## NbSi2 [P6222], H migration by the interstitial mechanism, at the highest saddle for diffusion in three dimensions, H next to 3 Si and 1 Nb
r2SCAN results
shortest H-Si distance: 1.71 Å
shortest H-Nb distance: 1.82 Å
distance of H from the nearest ideal Si site: 1.54 Å
length of H's hop: 1.31 Å